Calculated properties

When a Zn-on-Ga antisite complexed with a W substitutional on In in indium gallium zinc oxide [P2/m] (Ga and Zn ordered in rows, charge 0, spin 1, on the In site with 6 O at a mean 2.19 Å, about Cs symmetry, nucleus: W with 6 O at 2.02 to 2.14 Å, part of the defect and with the most spin) is calculated with PBEsol on HSE06 geometries (remark: transition-metal guests' couplings missed their lab check; sensitive to the k-mesh; much of the isotropic part may be the PAW potential's error; the PAW potential made test molecules' isotropic parts too large; rough, as it's sensitive to the k-mesh; the orbital term is left out, and may be large; the isotropic part lacks core polarization), the isotropic ¹⁸³W hyperfine coupling a is -4.06 MHz.